Task: estimate the PBEsol result for Co3Ru (C2/m, monoclinic) (remark: doubtful: it includes the strain energy of another functional's geometry).
Answer: formation energy 0.18 eV atom⁻¹

Q: What does PBEsol give for CuNaO (I4/mmm, tetragonal)?
A: The formation energy is -0.98 eV atom⁻¹.

Task: estimate the PBEsol result for Os4GeSi3 (R3, rhombohedral).
Answer: formation energy -0.27 eV atom⁻¹

Task: estimate the PET-OMAD-S (machine-learned potential) result for SrAuBi (P63/mmc).
Answer: formation energy -0.73 eV atom⁻¹

Q: What does LDA give for AuFe3La2Si4 (P-4m2, tetragonal) (remark: not the ground state)?
A: The formation energy is -0.67 eV atom⁻¹.

Task: estimate the PET-MAD-S 1.6 (machine-learned potential) result for Li6CSe (P-6m2, hexagonal).
Answer: formation energy -0.31 eV atom⁻¹

Task: estimate the LDA result for Cu3Ag2Pt (P4mm, tetragonal).
Answer: formation energy 0.00 eV atom⁻¹

Task: estimate the PET-OMat-S (machine-learned potential) result for Al2TiCo (P4/mmm, tetragonal).
Answer: formation energy -0.50 eV atom⁻¹